KSb2 [Fd-3m], neutral O interstitial, 24-atom cell, K-rich by GGA-PBEsol (remark: doubtful: the k-mesh, or the interpolation on it, may be too coarse) -> defect formation energy -1.6 eV
Al2Ga3InP6 [No. 146], V_Al^0 (site 1 of 2), supercell size: 24 atoms, reference: pure elements by r2SCAN+rVV10 (remark: doubtful: it includes the strain energy of another functional's geometry) -> defect formation energy 5.4 eV
C2HfTa [No. 187], V_Hf^0, supercell size: 32 atoms, reference: pure elements by GGA-PBE (remark: doubtful) -> defect formation energy 6.5 eV
AlBiSb2Te5 [No. 156], Sb_Te^0 (site 4 of 5), supercell size: 36 atoms, reference: pure elements by SevenNet-l3i5 (machine-learned potential) (remark: doubtful: it includes the strain energy of another functional's geometry) -> defect formation energy 0.4 eV
2H-CuGaO2, V_Cu^0, (0001) biaxial strain ε = -1%, 32-atom cell, relative to the pure elements by GGA-PBEsol (remark: doubtful: it includes the strain energy of another functional's geometry) -> defect formation energy 1.2 eV
MoS2Se2Ti [No. 156], V_S^0 (next to 3 Ti), supercell size: 24 atoms, reference: pure elements by DFT-LDA (remark: doubtful: it includes the strain energy of another functional's geometry) -> defect formation energy 2.2 eV
KPZn [No. 194], Zn_i^0, (0001) biaxial strain ε = -1%, 24-atom cell, relative to the pure elements by r²SCAN (remark: doubtful: it includes the strain energy of another functional's geometry) -> defect formation energy 2.4 eV
KO3Pd2 [No. 166], V_K^0, supercell size: 24 atoms, reference: pure elements by GGA-PBEsol -> defect formation energy 2.6 eV
delafossite CuInO2 [R-3m], neutral O vacancy, 28-atom cell, from the pure elements by PBE+D3 (remark: doubtful: it includes the strain energy of another functional's geometry) -> defect formation energy 3.2 eV
C3HfTa2 [No. 164], V_Ta^0, supercell size: 24 atoms, reference: pure elements by GGA-PBE -> defect formation energy 5.4 eV
CoMoSi [No. 216], H_i^0, supercell size: 24 atoms, reference: pure elements by GGA-PBEsol (remark: doubtful: it includes the strain energy of another functional's geometry) -> defect formation energy 0.6 eV
Pt3S2Se4 [No. 164], S_Se^0 (site 2 of 2), supercell size: 36 atoms, reference: pure elements by PBE+D3(BJ) -> defect formation energy -0.1 eV
C3Si5 [No. 6], V_C^0 (site 2 of 3), silicon-rich, 32 atoms/cell by GGA-PBEsol -> defect formation energy 0.2 eV
O5Ta2 [No. 55], Ta_i^0, oxygen-rich, 28 atoms/cell by r²SCAN (remark: doubtful: it includes the strain energy of another functional's geometry) -> defect formation energy 14.3 eV
C15 CaNi2, Ca_Ni^0, calcium-rich, 24 atoms/cell by GGA-PBEsol -> defect formation energy 2.1 eV
ordered Zr0.5Ti0.5C [No. 123], V_C^0 (next to 4 Ti and 2 Zr), supercell size: 32 atoms, reference: pure elements by GGA-PBE -> defect formation energy 0.5 eV
Cd2InGa3O8 [R-3m], neutral Ga-on-Cd antisite, 28-atom cell, from the pure elements by MACE-MPA-0 (machine-learned potential) (remark: doubtful: the cell, or its vacuum, may be too small for this result) -> defect formation energy -1.0 eV
Ge [No. 96], V_Ge^0 (site 2 of 2), supercell size: 24 atoms, reference: pure elements by PET-OMat-S (machine-learned potential) -> defect formation energy 1.7 eV
NaCl-type SeSn, Sn_Se^0, tin-rich, 32 atoms/cell by MACE-MPA-0 (machine-learned potential) -> defect formation energy 0.6 eV
alpha-Ga2O3 [R-3c], neutral O vacancy, 40-atom cell, O-rich by MACE-MPA-0 (machine-learned potential) -> defect formation energy 4.8 eV
InGaSeTe, neutral Se-on-Te antisite in a sheet, 36-atom cell, from the pure elements by PET-OMAD-S (machine-learned potential) -> defect formation energy -0.6 eV
ordered Al0.875Ga0.125P0.5As0.5 [No. 25], V_P^0 (next to 3 Al and 1 Ga), supercell size: 32 atoms, reference: pure elements by rSCAN (remark: doubtful: it includes the strain energy of another functional's geometry) -> defect formation energy 4.7 eV
CGe3 [No. 160], C_Ge^0 (next to 3 C), germanium-rich, 28 atoms/cell by GGA-PBEsol -> defect formation energy 2.1 eV
ordered WSe1.25Te0.75 [No. 156], Se_W^0 (site 4 of 4), supercell size: 36 atoms, reference: pure elements by PBE+D3(BJ) -> defect formation energy 3.5 eV
W4SeTe7 [Pm], neutral Se-on-Te antisite (site 4 of 7), 24-atom cell, from the pure elements by optB88-vdW (remark: doubtful: it includes the strain energy of another functional's geometry) -> defect formation energy -0.9 eV
ordered Hf0.5Zr0.5N [No. 164], V_N^0 (next to 6 Hf), supercell size: 32 atoms, reference: pure elements by LAK (remark: doubtful: it includes the strain energy of another functional's geometry) -> defect formation energy 3.6 eV
Mo2Si8TaW [No. 47], V_Si^0 (next to 4 Mo, 5 Si and 1 Ta), supercell size: 24 atoms, reference: pure elements by r²SCAN -> defect formation energy 2.9 eV
CsCl-type CsI [Pm-3m], neutral Cs interstitial, 32-atom cell, Cs-rich by PET-OMat-S (machine-learned potential) -> defect formation energy 1.4 eV
CoNi3SiGe3 [Pm], neutral Si-on-Ni antisite (next to 2 Co, 4 Ge, 2 Ni and 2 Si), 32-atom cell, from the pure elements by r²SCAN -> defect formation energy 2.3 eV
ordered Ge0.5Si0.5O2 [No. 14], Ge_Si^0, supercell size: 36 atoms, reference: pure elements by SCAN (remark: doubtful: it includes the strain energy of another functional's geometry) -> defect formation energy 3.1 eV
Ge2NbO8Sc [No. 82], V_O^0 (site 1 of 2), supercell size: 24 atoms, reference: pure elements by MACE-MPA-0+D3(BJ) (machine-learned potential) -> defect formation energy 3.9 eV
wurtzite AlN [No. 186], Li_i^0, aluminum-rich, 36 atoms/cell by GGA-PBE (remark: doubtful: it includes the strain energy of another functional's geometry) -> defect formation energy 4.2 eV